Simulation summary

TiN(100) (clean surface), reaction RuO4 → RuO3* + O* at a full inhibitor layer of benzaldehyde (bound by benzaldehyde → benzaldehyde*; 2.2 per nm²), less one molecule per cell,, 1.78 nm² cell, gas at 10 Pa / transition-state theory on optB88-vdW//r2SCAN+rVV10 (remark: not checked against measurements; from a constrained structure, not a true saddle; its electronic state is in doubt; with estimated vibrations) / base-10 logarithm of the reactive sticking coefficient, 250 °C 0.0
amorphous HfO2 with 6.7×10¹⁴ OH/cm², HfCl4 adsorbed on a full inhibitor layer of butyltrihydroxysilane (bound by Si(nBu)(OH)3 + OH* → SiC4H11O3* + H2O; 4.2 per nm²), 1.19 nm² cell / HSE06-D3(BJ)//r2SCAN+rVV10 (remark: not checked against measurements; includes a rearrangement of the surface; one patch of a glass that a learned potential made; the reference layer relaxed to a lower form) / molecular adsorption energy, E(surface + molecule) − E(surface) − E(molecule) -0.64 eV